{"formula": "HfO2(-111) (monoclinic), bare slab with 0.8 HF per nm² added", "case": "recoil ejection of HfF from the surface, 16.88 eV recoil along the outward surface normal applied to HfF as a unit, bridging ligands included, 6 Hf-O and 1 F-Hf surface bonds, Hf 1.71 Å beneath the topmost atom, 1.31 nm² supercell, T = 0 K, single MD trajectory, fragment taken as the kicked atoms with any ligands carried along, less any that detached", "xc": "r2SCAN molecular dynamics", "remark": "may be off, as the trajectory didn't conserve energy well", "magnetic moment within the departing fragment's atomic spheres (at 162.01 fs) [μB]": 0.00, "magnetic moment within the departing fragment's atomic spheres (at 229.96 fs) [μB]": 0.00, "magnetic moment within the departing fragment's atomic spheres (at 333.13 fs) [μB]": 0.00}